First-principles data

Crystal  Space group  System  Theory  Result
AgScP2Se6  #163  -  r2SCAN+rVV10  wavenumber shift per unit pressure of the highest-lying mode 2.5 cm-1/GPa; Grüneisen constant of the highest-frequency vibration 0.12; minimum mode Grüneisen parameter γ_min (ω ≥ 50 cm-1) -0.1; K0 24 GPa
Sn(PF6)F  #1  CB electrons  HSE06 with spin–orbit coupling  (PF/τ)_max (300 K) 6.5 ×10¹⁰ W/(m K² s); (PF/τ)_max (600 K) 15 ×10¹⁰ W/(m K² s); (PF/τ)_max (900 K) 20 ×10¹⁰ W/(m K² s)